DFT results

Compound, Symmetry, Theory, Remark, Direction-averaged hole mass m_h (harmonic mean) [m_0]
BaSrHfTiO6, "I-4, no. 82", GGA-PBE, doubtful, 1.375